Relaxed structures from a DFT study of interstitial F at the Lomer edge dislocation in Ge (Fd-3m)

They can include metastable forms and reference structures, such as a clean host or a free molecule. Learned potentials proposed many of the starting structures, and made any amorphous part.

The defect in the dipole's cell (FGe560, charge -1), relaxed in r2SCAN:
561
Lattice="19.962 -20.1924 -2.0262 19.9653 20.1924 1.9898 0 0 16.0607" pbc="T T T"
Ge 33.397 -0.526 -0.059
Ge 20.043 -18.037 -0.018
Ge 18.163 -16.554 -0.017
Ge 22.147 -16.593 -0.021
Ge 20.487 -12.272 -0.019
Ge 24.498 -12.274 -0.024
Ge 16.586 -12.209 -0.014
Ge 12.656 -12.087 -0.012
Ge 26.566 -10.851 -0.026
Ge 10.643 -10.762 -0.01
Ge 14.659 -10.764 -0.013
Ge 18.558 -10.791 -0.016
Ge 22.496 -10.822 -0.022
Ge 8.644 -6.771 -0.008
Ge 12.64 -6.77 -0.012
Ge 16.517 -6.607 -0.014
Ge 20.393 -6.491 -0.019
Ge 24.426 -6.453 -0.024
Ge 28.547 -6.324 -0.035
Ge 32.67 -6.311 -0.033
Ge 10.641 -5.474 -0.009
Ge 6.779 -5.263 -0.007
Ge 14.505 -5.264 -0.012
Ge 18.353 -5.057 -0.016
Ge 22.334 -5.034 -0.019
Ge 26.395 -4.957 -0.02
Ge 34.81 -4.927 0.016
Ge 30.598 -4.813 -0.034
Ge 9.397 -1.309 -0.009
Ge 11.89 -1.31 -0.01
Ge 5.632 -0.821 -0.003
Ge 15.655 -0.82 -0.015
Ge 1.6 -0.746 0
Ge 19.691 -0.746 -0.017
Ge 23.738 -0.692 -0.019
Ge 37.491 -0.698 -0.022
Ge 27.86 -0.564 -0.013
Ge 19.677 -19.446 1.989
Ge 22.331 -15.158 1.987
Ge 18.352 -15.133 1.989
Ge 20.39 -13.7 1.988
Ge 24.421 -13.74 1.984
Ge 16.516 -13.58 1.994
Ge 10.643 -9.425 1.998
Ge 14.66 -9.424 1.994
Ge 18.559 -9.397 1.992
Ge 22.498 -9.369 1.986
Ge 26.568 -9.348 1.983
Ge 30.609 -9.337 1.98
Ge 8.629 -8.102 2
Ge 12.655 -8.101 1.996
Ge 16.585 -7.979 1.994
Ge 20.487 -7.918 1.989
Ge 24.499 -7.92 1.984
Ge 28.578 -7.833 1.981
Ge 10.642 -4.172 1.998
Ge 6.867 -3.901 2
Ge 14.419 -3.902 1.996
Ge 18.17 -3.639 1.99
Ge 22.151 -3.598 1.987
Ge 26.263 -3.486 1.983
Ge 34.787 -3.374 1.976
Ge 30.561 -3.313 1.98
Ge 8.87 -2.597 1.998
Ge 12.415 -2.6 1.997
Ge 5.187 -2.219 2.003
Ge 16.096 -2.218 1.992
Ge 20.047 -2.155 1.99
Ge 24.067 -2.116 1.987
Ge 37.095 -2.126 1.972
Ge 28.257 -2.004 1.983
Ge 32.65 -1.744 1.976
F 31.052 -0.528 1.976
Ge 8.272 1.971 2.002
Ge 13.018 1.971 1.995
Ge 4.102 2.112 2.005
Ge 17.19 2.112 1.991
Ge 21.214 2.155 1.988
Ge 25.17 2.214 1.985
Ge 36.054 2.219 1.974
Ge 28.851 2.587 1.98
Ge 32.384 2.591 1.98
Ge 10.644 3.238 1.998
Ge 6.3 3.494 2.001
Ge 14.989 3.494 1.995
Ge 19.107 3.6 1.991
Ge 23.094 3.637 1.988
Ge 26.85 3.897 1.982
Ge 34.377 3.907 1.978
Ge 30.615 4.172 1.98
Ge 8.62 7.825 1.999
Ge 12.672 7.826 1.997
Ge 16.754 7.92 1.994
Ge 20.767 7.92 1.989
Ge 24.667 7.982 1.984
Ge 28.596 8.107 1.982
Ge 10.644 9.334 1.998
Ge 14.685 9.344 1.996
Ge 18.755 9.371 1.992
Ge 22.694 9.401 1.986
Ge 26.591 9.429 1.984
Ge 24.732 13.587 1.984
Ge 20.851 13.705 1.99
Ge 16.811 13.751 1.997
Ge 22.893 15.136 1.988
Ge 18.908 15.162 1.996
Ge 34.809 -4.927 3.937
Ge 20.043 -18.037 3.996
Ge 22.147 -16.592 3.994
Ge 18.167 -16.547 3.999
Ge 20.487 -12.271 3.996
Ge 24.498 -12.274 3.992
Ge 16.585 -12.209 4.001
Ge 12.656 -12.086 4.003
Ge 26.566 -10.851 3.99
Ge 10.642 -10.762 4.005
Ge 14.66 -10.763 4.002
Ge 18.558 -10.791 3.999
Ge 22.496 -10.822 3.993
Ge 8.644 -6.771 4.007
Ge 12.64 -6.77 4.003
Ge 16.517 -6.607 4.001
Ge 20.394 -6.49 3.996
Ge 24.426 -6.453 3.993
Ge 28.547 -6.324 3.998
Ge 32.67 -6.311 3.989
Ge 10.641 -5.474 4.005
Ge 6.779 -5.263 4.007
Ge 14.505 -5.264 4.003
Ge 18.353 -5.057 3.998
Ge 22.334 -5.033 3.994
Ge 26.395 -4.958 3.987
Ge 30.598 -4.813 3.993
Ge 9.397 -1.31 4.006
Ge 11.89 -1.31 4.005
Ge 5.632 -0.821 4.011
Ge 15.655 -0.821 4
Ge 1.6 -0.746 4.011
Ge 19.691 -0.746 3.998
Ge 23.738 -0.693 3.993
Ge 37.491 -0.698 3.966
Ge 27.86 -0.564 3.979
Ge 33.397 -0.527 4.011
Ge 7.862 0.555 4.009
Ge 13.425 0.555 4.002
Ge 3.756 0.693 4.013
Ge 17.532 0.694 3.998
Ge 21.578 0.746 3.995
Ge 25.625 0.813 3.992
Ge 35.621 0.824 3.99
Ge 29.387 1.308 3.993
Ge 31.863 1.328 4.006
Ge 10.646 4.775 4.006
Ge 6.434 4.957 4.009
Ge 14.857 4.957 4.002
Ge 18.923 5.034 3.998
Ge 22.904 5.056 3.994
Ge 26.751 5.264 3.987
Ge 34.472 5.269 3.985
Ge 30.609 5.475 3.987
Ge 8.592 6.307 4.007
Ge 12.697 6.307 4.005
Ge 16.83 6.452 4.001
Ge 20.864 6.492 3.997
Ge 24.739 6.609 3.99
Ge 28.613 6.775 3.988
Ge 32.605 6.775 3.986
Ge 14.684 10.85 4.003
Ge 18.751 10.825 3.999
Ge 22.692 10.797 3.993
Ge 26.589 10.769 3.991
Ge 24.665 12.216 3.991
Ge 16.751 12.278 4.001
Ge 20.761 12.275 3.996
Ge 12.67 12.366 4.004
Ge 19.076 16.608 3.998
Ge 23.075 16.556 3.995
Ge 21.194 18.037 3.995
Ge 19.676 -19.444 6.004
Ge 22.331 -15.158 6.003
Ge 18.353 -15.13 6.007
Ge 20.391 -13.698 6.004
Ge 24.421 -13.74 6
Ge 16.52 -13.574 6.012
Ge 10.642 -9.424 6.012
Ge 14.66 -9.422 6.009
Ge 18.559 -9.395 6.006
Ge 22.498 -9.369 6.001
Ge 26.565 -9.351 6.002
Ge 30.608 -9.337 5.996
Ge 8.628 -8.101 6.014
Ge 12.655 -8.101 6.011
Ge 16.585 -7.978 6.009
Ge 20.488 -7.917 6.004
Ge 24.499 -7.921 6
Ge 28.575 -7.838 6.001
Ge 10.643 -4.172 6.013
Ge 6.867 -3.902 6.015
Ge 14.42 -3.903 6.011
Ge 18.173 -3.639 6.005
Ge 22.158 -3.599 6.002
Ge 26.275 -3.495 5.996
Ge 34.948 -3.508 5.978
Ge 30.616 -3.247 5.985
Ge 8.871 -2.598 6.013
Ge 12.416 -2.6 6.013
Ge 5.188 -2.219 6.018
Ge 16.098 -2.218 6.008
Ge 20.051 -2.155 6.005
Ge 24.075 -2.112 6.001
Ge 37.139 -2.109 5.98
Ge 28.247 -1.972 5.994
Ge 32.991 -1.967 5.993
Ge 8.272 1.971 6.017
Ge 13.017 1.971 6.01
Ge 4.102 2.112 6.02
Ge 17.189 2.112 6.006
Ge 21.212 2.155 6.002
Ge 25.167 2.217 5.996
Ge 36.06 2.228 5.991
Ge 28.835 2.601 5.989
Ge 32.385 2.626 5.998
Ge 10.643 3.238 6.013
Ge 6.3 3.495 6.017
Ge 14.988 3.494 6.01
Ge 19.105 3.6 6.006
Ge 23.09 3.638 6.002
Ge 26.837 3.91 6
Ge 34.387 3.92 6.001
Ge 30.602 4.185 6.003
Ge 8.62 7.825 6.015
Ge 12.672 7.826 6.012
Ge 16.754 7.92 6.009
Ge 20.766 7.92 6.003
Ge 24.667 7.982 5.998
Ge 28.595 8.107 5.996
Ge 10.644 9.334 6.013
Ge 14.685 9.344 6.01
Ge 18.755 9.371 6.006
Ge 22.694 9.401 6
Ge 26.591 9.429 5.998
Ge 24.731 13.588 5.998
Ge 20.851 13.706 6.003
Ge 16.811 13.751 6.005
Ge 22.892 15.137 6.001
Ge 18.908 15.162 6
Ge 20.041 -18.037 8.012
Ge 22.146 -16.593 8.009
Ge 18.166 -16.549 8.013
Ge 20.488 -12.27 8.012
Ge 24.497 -12.275 8.009
Ge 16.589 -12.202 8.016
Ge 12.656 -12.082 8.019
Ge 26.565 -10.853 8.008
Ge 10.642 -10.758 8.021
Ge 14.66 -10.761 8.017
Ge 18.561 -10.787 8.015
Ge 22.497 -10.821 8.009
Ge 8.645 -6.771 8.023
Ge 12.641 -6.77 8.019
Ge 16.518 -6.607 8.017
Ge 20.395 -6.49 8.011
Ge 24.429 -6.452 8.007
Ge 28.56 -6.309 8.003
Ge 32.662 -6.31 8
Ge 10.642 -5.474 8.021
Ge 6.78 -5.263 8.023
Ge 14.506 -5.264 8.018
Ge 18.355 -5.057 8.013
Ge 22.336 -5.033 8.01
Ge 26.402 -4.957 8.005
Ge 34.817 -4.955 7.995
Ge 30.612 -4.775 7.998
Ge 9.397 -1.31 8.021
Ge 11.89 -1.31 8.02
Ge 5.632 -0.822 8.026
Ge 15.655 -0.821 8.015
Ge 1.598 -0.747 8.027
Ge 19.69 -0.747 8.013
Ge 23.734 -0.693 8.009
Ge 37.486 -0.694 7.991
Ge 27.842 -0.555 8.003
Ge 33.384 -0.551 7.999
Ge 7.861 0.555 8.024
Ge 13.425 0.555 8.017
Ge 3.755 0.693 8.028
Ge 17.532 0.694 8.013
Ge 21.575 0.747 8.01
Ge 25.611 0.822 8.007
Ge 35.614 0.827 7.996
Ge 29.367 1.321 8
Ge 31.86 1.326 7.998
Ge 10.645 4.774 8.021
Ge 6.434 4.957 8.025
Ge 14.857 4.957 8.018
Ge 18.923 5.034 8.013
Ge 22.903 5.057 8.009
Ge 26.746 5.271 8.006
Ge 34.475 5.277 8.005
Ge 30.604 5.487 8.006
Ge 8.592 6.306 8.023
Ge 12.697 6.307 8.02
Ge 16.83 6.452 8.016
Ge 20.863 6.492 8.011
Ge 24.735 6.613 8.007
Ge 28.607 6.783 8.008
Ge 32.605 6.779 8.002
Ge 14.686 10.847 8.02
Ge 18.751 10.824 8.014
Ge 22.691 10.798 8.007
Ge 26.588 10.771 8.005
Ge 24.664 12.217 8.005
Ge 16.75 12.277 8.011
Ge 20.761 12.275 8.009
Ge 12.673 12.362 8.018
Ge 19.093 16.594 8.011
Ge 23.078 16.553 8.01
Ge 21.199 18.038 8.009
Ge 19.676 -19.444 10.021
Ge 22.33 -15.16 10.018
Ge 18.353 -15.13 10.02
Ge 20.391 -13.698 10.018
Ge 24.42 -13.743 10.014
Ge 16.519 -13.574 10.021
Ge 10.643 -9.424 10.029
Ge 14.661 -9.422 10.025
Ge 18.56 -9.395 10.024
Ge 22.499 -9.369 10.017
Ge 26.57 -9.345 10.013
Ge 30.609 -9.337 10.01
Ge 8.629 -8.101 10.03
Ge 12.655 -8.1 10.027
Ge 16.586 -7.978 10.024
Ge 20.489 -7.917 10.02
Ge 24.501 -7.92 10.015
Ge 28.583 -7.827 10.011
Ge 10.643 -4.172 10.028
Ge 6.868 -3.902 10.03
Ge 14.42 -3.903 10.026
Ge 18.174 -3.639 10.021
Ge 22.158 -3.599 10.018
Ge 26.274 -3.494 10.014
Ge 34.945 -3.495 10.007
Ge 30.613 -3.242 10.01
Ge 8.871 -2.598 10.029
Ge 12.416 -2.6 10.028
Ge 5.188 -2.219 10.034
Ge 16.099 -2.219 10.023
Ge 20.051 -2.155 10.021
Ge 24.074 -2.111 10.018
Ge 37.142 -2.109 10.002
Ge 28.245 -1.968 10.014
Ge 32.977 -1.963 10.007
Ge 8.272 1.97 10.032
Ge 13.017 1.97 10.025
Ge 4.101 2.111 10.036
Ge 17.189 2.112 10.021
Ge 21.212 2.155 10.018
Ge 25.163 2.218 10.016
Ge 36.058 2.223 10.004
Ge 28.839 2.603 10.01
Ge 32.38 2.605 10.01
Ge 10.643 3.238 10.028
Ge 6.299 3.494 10.032
Ge 14.988 3.494 10.025
Ge 19.105 3.6 10.021
Ge 23.088 3.641 10.018
Ge 26.836 3.908 10.012
Ge 34.382 3.911 10.008
Ge 30.608 4.182 10.01
Ge 8.62 7.825 10.031
Ge 12.672 7.825 10.028
Ge 16.755 7.919 10.025
Ge 20.767 7.92 10.019
Ge 24.664 7.985 10.014
Ge 28.591 8.115 10.012
Ge 10.645 9.333 10.029
Ge 14.685 9.342 10.026
Ge 18.755 9.37 10.021
Ge 22.692 9.403 10.015
Ge 26.586 9.434 10.014
Ge 24.733 13.586 10.014
Ge 16.826 13.738 10.023
Ge 20.856 13.702 10.019
Ge 22.895 15.136 10.017
Ge 18.915 15.16 10.019
Ge 20.042 -18.037 12.029
Ge 22.147 -16.593 12.025
Ge 18.167 -16.547 12.026
Ge 20.486 -12.272 12.027
Ge 24.497 -12.275 12.021
Ge 16.585 -12.209 12.032
Ge 12.656 -12.086 12.035
Ge 26.565 -10.853 12.018
Ge 10.642 -10.762 12.036
Ge 14.66 -10.763 12.032
Ge 18.557 -10.792 12.03
Ge 22.496 -10.823 12.024
Ge 8.645 -6.771 12.038
Ge 12.641 -6.77 12.034
Ge 16.518 -6.607 12.032
Ge 20.396 -6.49 12.027
Ge 24.429 -6.452 12.022
Ge 28.56 -6.309 12.02
Ge 32.662 -6.31 12.018
Ge 10.642 -5.473 12.036
Ge 6.78 -5.263 12.038
Ge 14.506 -5.264 12.034
Ge 18.355 -5.057 12.029
Ge 22.337 -5.033 12.026
Ge 26.402 -4.956 12.022
Ge 34.817 -4.955 12.017
Ge 30.612 -4.775 12.022
Ge 9.397 -1.31 12.036
Ge 11.89 -1.31 12.036
Ge 5.631 -0.822 12.042
Ge 15.655 -0.821 12.03
Ge 1.598 -0.747 12.044
Ge 19.69 -0.746 12.028
Ge 23.734 -0.693 12.026
Ge 37.486 -0.694 12.014
Ge 27.842 -0.555 12.024
Ge 33.384 -0.55 12.014
Ge 7.861 0.555 12.04
Ge 13.425 0.555 12.033
Ge 3.755 0.693 12.043
Ge 17.532 0.694 12.029
Ge 21.575 0.747 12.026
Ge 25.611 0.822 12.025
Ge 35.614 0.827 12.012
Ge 29.367 1.321 12.021
Ge 31.86 1.326 12.022
Ge 10.646 4.774 12.036
Ge 6.433 4.956 12.04
Ge 14.857 4.956 12.033
Ge 18.923 5.034 12.029
Ge 22.903 5.057 12.026
Ge 26.746 5.271 12.019
Ge 34.475 5.277 12.011
Ge 30.604 5.487 12.015
Ge 8.592 6.305 12.037
Ge 12.697 6.306 12.035
Ge 16.831 6.451 12.032
Ge 20.864 6.492 12.028
Ge 24.735 6.613 12.021
Ge 28.607 6.783 12.017
Ge 32.605 6.779 12.015
Ge 14.685 10.847 12.034
Ge 18.754 10.821 12.03
Ge 22.693 10.797 12.024
Ge 26.589 10.771 12.023
Ge 24.665 12.217 12.023
Ge 16.754 12.272 12.032
Ge 20.763 12.274 12.027
Ge 12.672 12.365 12.035
Ge 19.095 16.593 12.029
Ge 23.078 16.553 12.026
Ge 21.2 18.038 12.026
Ge 19.676 -19.446 14.036
Ge 22.33 -15.159 14.033
Ge 18.351 -15.133 14.037
Ge 20.389 -13.7 14.034
Ge 24.421 -13.741 14.029
Ge 16.516 -13.58 14.04
Ge 10.643 -9.425 14.044
Ge 14.66 -9.424 14.04
Ge 18.558 -9.397 14.038
Ge 22.498 -9.37 14.031
Ge 26.565 -9.351 14.024
Ge 30.608 -9.337 14.024
Ge 8.629 -8.102 14.045
Ge 12.655 -8.101 14.042
Ge 16.585 -7.979 14.039
Ge 20.487 -7.919 14.035
Ge 24.498 -7.921 14.029
Ge 28.575 -7.838 14.022
Ge 10.643 -4.172 14.044
Ge 6.868 -3.901 14.046
Ge 14.42 -3.902 14.042
Ge 18.173 -3.639 14.036
Ge 22.158 -3.598 14.034
Ge 26.275 -3.495 14.031
Ge 34.948 -3.508 14.035
Ge 30.616 -3.246 14.035
Ge 8.871 -2.597 14.044
Ge 12.416 -2.599 14.043
Ge 5.188 -2.219 14.05
Ge 16.098 -2.218 14.038
Ge 20.051 -2.155 14.036
Ge 24.075 -2.111 14.034
Ge 37.139 -2.109 14.025
Ge 28.247 -1.971 14.033
Ge 32.991 -1.967 14.021
Ge 8.272 1.971 14.047
Ge 13.017 1.971 14.04
Ge 17.189 2.112 14.037
Ge 21.212 2.155 14.034
Ge 25.167 2.217 14.036
Ge 36.06 2.228 14.018
Ge 28.835 2.601 14.032
Ge 32.385 2.626 14.022
Ge 10.643 3.238 14.044
Ge 6.299 3.494 14.047
Ge 14.989 3.494 14.04
Ge 19.105 3.6 14.037
Ge 23.091 3.638 14.034
Ge 26.837 3.909 14.025
Ge 34.387 3.92 14.016
Ge 30.602 4.185 14.018
Ge 8.62 7.825 14.045
Ge 12.672 7.825 14.042
Ge 16.755 7.919 14.039
Ge 20.767 7.919 14.035
Ge 24.667 7.981 14.031
Ge 28.595 8.107 14.029
Ge 10.645 9.333 14.044
Ge 14.686 9.342 14.041
Ge 18.756 9.37 14.039
Ge 22.695 9.401 14.032
Ge 26.591 9.429 14.03
Ge 24.733 13.587 14.03
Ge 16.826 13.738 14.04
Ge 20.856 13.702 14.036
Ge 22.895 15.136 14.033
Ge 18.915 15.16 14.038
Ge 4.101 2.111 14.051
Ge 13.425 0.555 16.048
Ge 17.532 0.694 16.044
Ge 21.578 0.746 16.041
Ge 25.625 0.814 16.041
Ge 35.621 0.824 16.018
Ge 29.387 1.308 16.028
Ge 31.864 1.329 16.014
Ge 14.857 4.957 16.048
Ge 18.924 5.034 16.044
Ge 22.905 5.056 16.041
Ge 26.751 5.264 16.038
Ge 34.472 5.269 16.031
Ge 30.609 5.475 16.033
Ge 16.83 6.452 16.047
Ge 20.865 6.492 16.043
Ge 24.739 6.609 16.038
Ge 28.613 6.775 16.036
Ge 32.605 6.775 16.031
Ge 14.686 10.847 16.047
Ge 18.752 10.824 16.046
Ge 22.692 10.797 16.039
Ge 26.59 10.769 16.037
Ge 24.665 12.216 16.038
Ge 20.761 12.275 16.043
Ge 19.093 16.594 16.047
Ge 23.078 16.554 16.042
Ge 21.199 18.038 16.043
Ge 7.862 0.555 16.055
Ge 3.756 0.693 16.059
Ge 10.646 4.774 16.051
Ge 6.434 4.957 16.055
Ge 8.592 6.306 16.053
Ge 12.697 6.307 16.05
Ge 16.75 12.277 16.052
Ge 12.673 12.362 16.051
